Calculated properties

Al2GaP2As (I4mm, tetragonal) by MACE-MPA-0 (machine-learned potential) (remark: without LO-TO splitting) => ω_max(Γ) 270 cm^-1
PuFe3B2 (P6/mmm, hexagonal) by MACE-MPA-0 (machine-learned potential) (remark: without LO-TO splitting) => ω_max(Γ) 669 cm^-1